Computed values

[DFT (PBEsol)] amorphous InGaZnO₄ surface model (OH coverage = 6.9 nm⁻²), band of the scissor of SiH2 bonded to two O (mixed with the Si-O stretch of O bonded to Ga and Si; one mode per cell) at the reacting site after the step O-SiH3* + H2O → O-SiH2(OH)* + H2 (earlier: SiH3(NiPr2) binds at O-H and loses NiPr2 as HNiPr2), A_cell = 1.2 nm² (remark: such values missed their lab check in r2SCAN+rVV10; one small patch, and a learned potential made the glass; the product may have lower forms): ω_harm = 978 cm^-1
[DFT (PBEsol)] α-cristobalite SiO2(101) with 4.9 single silanols per nm², band of the Si-O stretch of OH bonded to Si (mixed with the bend of OH bonded to Si; motion of the slab's own bonds; 8 modes per cell) at the reacting site before the step O-H* + HfBr4 → O-HfBr3* + HBr, 1.6 nm² cell (remark: such values missed their lab check in r2SCAN+rVV10): intensity-weighted average harmonic wavenumber = 910 cm^-1